DFT results

Compound	Case	Functional	Remark	Common logarithm of the forward rate coefficient in s⁻¹, with zero-point correction, at 125 °C	Common logarithm of the forward rate coefficient in s⁻¹, with zero-point correction, at 400 °C
a Ge dangling bond (backed by two Si and one Ge) near the interface of SiO2 on relaxed Si0.5Ge0.5(001)	0.5 Å into the Si0.5Ge0.5 from interface 2, total charge 0, reaction: Ge-H + HCl → Ge-Cl + H2	HSE06 + transition-state theory with a kT/h prefactor	one path at one site in one model; the start differs between HSE06 and r2SCAN; not checked against measurements	-4.3	2.9
three-coordinated Ge defect (2 × Ge, 1 × O neighbors) near the interface of Ge(001) with Al₂O₃	0.9 Å into the Ge from interface 1, the upper (001) face of Ge against Al2O3, total charge 0, reaction: Ge• + HF → Ge-F + H	RPBE + transition-state theory with a kT/h prefactor	one path at one site in one model; the released atom ends up bonded, not free; a carrier stays in the bands, so the reacting atoms have another charge; not checked against measurements	2.7	7.1